Simulation summary

C₁₂H₄F₄Cl₂O₂ (P1̄), at a pressure of 3 GPa by HSE06+D3(BJ) → calculated band gap 1.96 eV
GdPdAl (Pnma) by v2-sregTM → density of states within about 0.4 eV of the Fermi level 0.563 states/eV per atom, spin polarisation near the Fermi level 9.06 %, largest spin moment on one atom 6.874 μB
Pd₄Ni (I4/mmm) by DFT (PBEsol) → density of states within about 0.2 eV of the Fermi level 1.633 states/eV per atom, spin polarisation near the Fermi level -38.14 %, largest spin moment on one atom 0.876 μB
Cu2AgInTiSe4 (P-42m) by vdW-DF-cx (remark: doubtful: it includes the strain energy of another functional's geometry) → energy of formation -0.36 eV/atom
CrB₃ (R3̄m), cell parameters taken from WB₃ by DFT (r2SCAN) → mean distance to the nearest neighbour 1.867 Å, mean distance from the Cr site to its 12 nearest neighbours 2.333 Å
Sr2NiO3Cl (P4/nmm) by DFT (r2SCAN) → net moment 0.14 μB/atom
CuAgSbO3 (Pc) by DFT (PBEsol) → mean electron mass 1.68 m_e
lanthanum iodide (LaI₃), freestanding sheet by PBEsol+U → ionization energy 5.91 eV